r²SCAN predicts that TcSn15Ge32Si16 (P-4, #81) has a cell volume per atom of 24 Å³/atom.
r2SCAN+rVV10 predicts that La5AuTe4 (310) (I4/m, #87) has a surface formation energy of 0.7 J m-2.
r²SCAN predicts that Pt15TcS16 (C2/m, #12) (remark: the magnetic order is undecided) has a maximum local magnetic moment of 2.08 Bohr magnetons, a saturation magnetic polarisation Js of 0.06 T and a min(E_non-FM) − EFM of 1 meV per magnetic atom.
HSE06 predicts that SrZn2N2 (Pnma) has a formation energy of -0.2 eV/atom.
r2SCAN+rVV10 predicts that Ba11Sb4Te5 (Cc, #9) has a modulus of rigidity (G) of 18 GPa and an E-modulus of 44 GPa.
r2SCAN+rVV10 gives the (0001) surface of Na3(CO3)F (R-3c) (remark: about 1.5 eV less on a face of like energy) a VBM depth below vacuum (semi-local functional) of 5.66 eV and an electron affinity at the semilocal level of 0.43 eV.
DD-r2SCANH with spin-orbit coupling predicts that ZnAlTaO5 (Cc) has a calculated VBM–CBM gap of 6.4 eV.
r²SCAN predicts that Y2MgAl (Fm-3m) has a formation energy of -0.3 eV/atom.
r2SCAN+rVV10 gives Bi2In11Se16 (R-3m) a crystal density of 6.04 g/cm^3, an energy relative to the most stable decomposition products of 70 meV per atom, a cohesive energy of 3.23 eV/atom and a Fermi-level density of states of 0.30 per eV per atom.
RPBE gives the (0001) surface of Rh8Cu3 (R-3m) a DFT-RPBE CO adsorption energy of -0.71 eV.
GGA-PBEsol gives Sc17Zr18Re (C2) a crystal density of 5.34 g/cm^3, an energy relative to the most stable decomposition products of 57 meV per atom and a Fermi-level density of states of 1.33 per eV per atom.
r²SCAN gives VW2Ga2B4 (Immm, #71) (remark: the magnetic order is undecided) a total magnetic moment per atom of 0.0 μ_B/atom.